First-principles data

Zn$_7$AlS$_5$Te$_3$ in P1, middle pair
functional: GGA-PBEsol
lattice constant a: 7.931 Å
lattice constant b: 7.928 Å
lattice constant c: 13.67 Å
shortest distance between the two Al atoms: 4.826 Å

In2GaP2As in Cm, Sb substituting for P (site 2 of 4), 1 in 12
functional: RS-DDH
calculated widest gap near the Fermi level: 0.888 eV
calculated gap between filled and empty levels: 0.888 eV

AlGa$_3$InSb$_5$ in Cm, (010)-oriented surface, slab thickness = 4.4 Å
functional: PET-OMat-S (machine-learned potential)
surface energy: 0.4 J/m²

Ti2PtAgAl2 in P-6m2, (11-20) surface, 8.8 Å film
functional: EAM (force field)
surface energy: 1.1 J/m²

Al$_4$InAs$_4$Sb in R3m
functional: HISS
remark: doubtful
electron effective mass: 0.12 electron masses

Co$_7$Zr$_4$Ge$_3$Si$_3$ in R3m, $\mathrm{Si_{Co}}^{0}$ (6-fold site), simulation box of 34 atoms
functional: GGA-PBEsol
density of states within about 0.4 eV of the Fermi level: 0.630 states/eV per atom

AlPt$_2$Co$_3$, thin (110)-oriented layer, film thickness ca. 8 Å, Miller indices {110} in the underlying tetragonal lattice, Ti substitution at the outermost Al positions
functional: r²SCAN
remark: doubtful
work function: 4.7 eV

ZrSn2O6 in P-31m, neutral Sn interstitial, 27-atom cell, from the pure elements
functional: r²SCAN
formation energy: 6.2 eV

GaAlPAs in P3m1, (11-20) surface, 5.9 Å film
functional: r²SCAN
ionization energy: 5.8 eV

Pb$_3$S$_2$Se in C2/c
functional: r²SCAN
lattice constant a: 7.396 Å
lattice constant b: 12.83 Å
lattice constant c: 7.401 Å
density: 7.670 g/cm³
mean distance to the nearest neighbour: 2.984 Å
β of the conventional cell: 109.5 °

CaIrO3, (001) film, about 10 Å thick, with S for the outermost O
functional: HISS
magnetic moment: 0.1 μB per atom

Co$_3$Sc$_6$AsP$_2$ in C2
functional: r²SCAN
bulk modulus: 114 GPa

Ru$_3$Ca$_2$O$_8$ in P1, $\mathrm{Sb_{Ru}}$ (site 2 of 3), 1 out of 6
functional: r²SCAN
net spin moment of the cell: 5 μB
largest spin moment on one atom: 1.243 μB

AgPd in P$\bar{6}$m2, $\mathrm{Ag_{Pd}}^{0}$, 36-atom cell, Pd-rich growth conditions
functional: TM
remark: doubtful: it includes the strain energy of another functional's geometry
formation energy: 0.1 eV

Y$_5$SiSe$_5$ in C2/m
functional: r²SCAN
volume: 26 Å³ per atom

CsSe3 in P-1
functional: r²SCAN
volume: 36 Å³ per atom

SnPd$_2$Sc$_2$ in P4/mbm
functional: r²SCAN
volume: 19 Å³ per atom

HgCu$_2$GeSe$_2$Te$_2$ in Fmm2
functional: GGA-PBEsol
formation energy: -0.1 eV per atom

Sc3RuPt2 in P4/mmm, neutral Sc vacancy (14-fold site), 24-atom cell
functional: GGA-PBEsol
remark: doubtful
density of states within about 0.4 eV of the Fermi level: 0.378 states/eV per atom

Ru$_2$Ta$_{16}$C$_9$ in R3m, distant pair
functional: LDA
density of states within about 0.4 eV of the Fermi level: 0.418 states/eV per atom

PtKO$_6$I in P312, (11$\bar{2}$0)-oriented surface, slab thickness = 5.2 Å
functional: MS-PBEl
remark: doubtful: it includes the strain energy of another functional's geometry
surface energy: 0.7 J/m²

Pb$_3$Cs$_4$GeSb$_4$ in Cm
functional: r²SCAN
volume: 42 Å³ per atom

ZnHg$_2$Cd$_5$S$_8$ in P1, $\mathrm{Hg_{Cd}}^{0}$ (site 4 of 5), simulation box of 32 atoms
functional: HSE
calculated widest gap near the Fermi level: 1.634 eV
calculated gap between filled and empty levels: 1.634 eV

CaPb2Te3, (010) film, about 10 Å thick, with Zn for the outermost Ca
functional: WC
electron affinity: 4.5 eV